At the r2SCAN level, cleavage along a (10-10) plane doped with Fe at Al sites in aluminium nitride (AlN) in No. 186 (wurtzite, 1.62 Fe atoms/nm² (1 per 4 primitive surface cells), charge-neutral supercell, cleavage across an interlayer spacing of 1.79 Å, both faces terminated by Al and N, Fe in the bulk before cleavage) shows a Bader charge of Fe of 1.51 e, a shortest Fe-N distance of 1.956 Å, a magnetic moment of Fe of 3.88 μB and an expansion normal to the sheet of 0.02 Å.
At the rev-vdW-DF2 level, Si/Ti-terminated Ti5Si3(0001) with adsorbed SiCl2I (remark: this method missed its lab check; the program warned about an electronic state) shows a formation energy (against HCl(g), SiH4(g), HI(g) and H2(g)) of -5.26 eV.
According to HSE06 on r2SCAN+rVV10 geometries, layered hexagonal (held flat) ZnO with Be on 8.33% of the cation sites (clamped to the wurtzite phase's (0001) plane at 0% biaxial strain, one quasi-random Zn44Be4O48 cell) (remark: not checked against measurements) has an energy relative to the wurtzite film of 264.2 meV per formula unit.
According to PBEsol ΔSCF on r2SCAN+rVV10 geometries, a C atom (bonded to 3 H and C) of intact adsorbed acetic acid on TiO2(101) (anatase, clean surface) (coverage 0.86 × 10¹⁴ cm⁻²) has a core-level C 1s binding energy (from the vacuum level of the adsorbate-free surface, calibrated to one measured line) of 291.07 eV.
According to r2SCAN+rVV10 on rev-vdW-DF2 geometries, an ordered monolayer of the silanetriol C4H12O3Si (O-H* + R-Si(OH)3 → O-Si(OH)2R* + H2O, R = butyl) on hydroxylated monoclinic ZrO2(-111), with 4.5 bridging OH per nm² (2.25 molecules per nm², 1 per cell) (remark: this kind of calculation missed its lab check; such changes were mostly too negative; the silanes aren't cross-linked; protons moved, so the layer isn't quite the equation's product; includes a rearrangement of the surface) has a change in work function on coating (the step in the vacuum level, with no band bending) of -0.65 eV.
According to r2SCAN+rVV10, the reaction As-Se + HF → As-F + H-Se of one molecule with one As-Se bond in amorphous As2Se3 (at one 2.4 Å bond picked as typical, with the attacked As bonded to 3 Se, and the leaving Se to 2 As at an angle of 106° to the bond, at the transition state) (remark: a learned potential made the glass; the highest of 2 saddles; a higher saddle may lie on the way) has a Bader charge of the attacked As of 1.01 e, a Bader charge of the leaving Se of -0.07 e, a Bader charge of the molecule's F of -0.71 e and a Bader charge of the transferred H of -0.05 e.
According to G0W0@r2SCAN + r2SCAN+rVV10 relaxation energies, substitutional Pt on the Al site in AlGaSb2 in No. 115 (ordered alloy) (remark: spin-orbit coupling matters here, and is left out; less sure for a partly filled d or f shell; a charge may not be stable; not converged with the cell's size; not checked against measurements) has a transition level above valence band (-1/-2) of 1.04 eV.
According to r2SCAN, a pair made of substitutional B on the Ga site and a native N interstitial in gallium mononitride (GaN) (charge -1, Cs symmetry, local vibrational mode: the 8th highest of 10, in a phonon gap) (remark: its lab check passed, but had no case like this) has an isotope shift of the harmonic wavenumber (¹⁰B in place of ¹¹B at the defect's B) of 10.8 cm-1.
At the HSE06 ΔSCF level, a Si atom (bonded to 1 O at 1.64 Å and 3 Si at 2.34 to 2.38 Å; 3.2 Å from the defect's centre; 1.0 Å into the Si from the interface) at interstitial H (charge +1; 1.7 Å into the Si from the interface) in a stack of (110)Si/SiO2 structure (remark: atoms' shifts narrowly missed their lab check; one small model of the interface; the frozen core made Si's shifts 12% too large in test molecules) shows a core-level Si 2p binding-energy shift (relative to the same atom without the defect) of 0.66 eV.
According to r2SCAN on r2SCAN+rVV10 geometries, a surface Ti atom (bonded to 5 N, and to N of the adsorbate; level with the adsorbate-free surface's top heavy atom; one of 3 alike) beside the adsorbed product of the step W(NtBu)2(NMe2)2 → W(NtBu)2(NMe2)* + NMe2* on bare TiN(100) (coverage 0.86 per nm²) (remark: the product may have lower forms) has a Bader charge of Ti (ground state) of 1.87 e, a Bader charge of Ti (with the core hole, counting its charge) of 1.50 e and a range of the initial-state Ti 2p3/2 shifts over the like atoms (highest less lowest) of 0.30 eV.
According to r2SCAN+rVV10, a freestanding Hf0.5Zr0.5O2 membrane with (101) faces and 6 cation layers, derived from the tetragonal P42/nmc polymorph (indices on the 3.6×3.6×5.2 Å cell, Hf/Zr in alternate planes, no passivation, 1 Zn_Hf and 1 V_O per 45 Å² supercell, dopants in the top cation layer) (remark: not checked against measurements; the doped film is only metastable) has a mean effective coordination number of Zn of 3.9, a mean bond length of Zn of 2.032 Å, a mean Bader charge of Zn of 1.36 e, a shortest distance from Zn to O vacancy of 3.81 Å and a mean change in the bond vectors far from the dopants of 0.01 Å.
At the r2SCAN level, vacancy-assisted Cr migration in zirconium boride (ZrB2) in No. 191 (substitutional on the Zr site, paired with V_Zr) (remark: not checked against measurements; activation energies built on it missed their lab check) shows a migration barrier (within the (001) plane) of 5.17 eV, a upper bound on the migration barrier (in all three dimensions) of 8.05 eV and a top of the highest hop in which the guest moves (above the lowest guest-vacancy pair) of 3.18 eV.
At the DD-PBE0 on HSE06 geometries level, a pair made of substitutional B on the Ga site and a Ga-on-As antisite defect in gallium monoarsenide (GaAs) (charge +1, spin 1/2, about Cs symmetry, nucleus: As with 1 B at 2.14 Å and 3 Ga at 2.47 to 2.49 Å, 3.47 Å from the atom with the most spin, mean of 2 alike) (remark: probably depends on the cell's size) shows a quadrupole coupling eQVzz/h of ⁷⁵As of 21.8 MHz and a net spin on the atom (in its Voronoi cell) of 0.010 electrons.
According to optB88-vdW//rev-vdW-DF2, breakdown of CF3C(O)2CHC(CF3)O already adsorbed on rhodium (100) into CHC(CF3)O* and CF3C(O)O* (remark: the same calculation in rev-vdW-DF2 missed its lab check) has an activation barrier from the adsorbed reactant of 0.59 eV.
At the r2SCAN level, an O atom (bonded to 4 In; 3.58 Å from the defect) at interstitial H (charge +1; as a hydroxyl; nearest metals Zn at 2.4 Å, In at 2.5 Å, Zn at 2.5 Å, Ga at 2.6 Å and Zn at 2.7 Å) in amorphous 3:2:1 indium-gallium-zinc oxide (remark: such values missed their lab check; a learned potential made the glass; the sign means little, as η is near 1) shows a quadrupole coupling C_Q of ¹⁷O of 2.39 MHz and a field-gradient asymmetry η of 0.93.
At the HSE06 level, substitutional Fe on the Si site in 3C-carborundum (3C polytype, charge 0, spin 2, about C3v symmetry, nucleus: Si with 4 C at 1.86 to 1.89 Å, 3.09 Å from the atom with the most spin, mean of 6 alike) (remark: may be spin-contaminated; the isotropic part lacks core polarization) shows a principal ²⁹Si hyperfine value (smallest in size) of -4.54 MHz, a principal ²⁹Si hyperfine value (middle in size) of -4.83 MHz and a principal ²⁹Si hyperfine value (largest in size) of -7.03 MHz.